CdHgSnSiBi4 [I-4] by MS0 (remark: doubtful: it includes the strain energy of another functional's geometry) → energy of mixing from Hg2SnSiBi4 and Cd2SnSiBi4 in the I-4 structure 1.623 meV/atom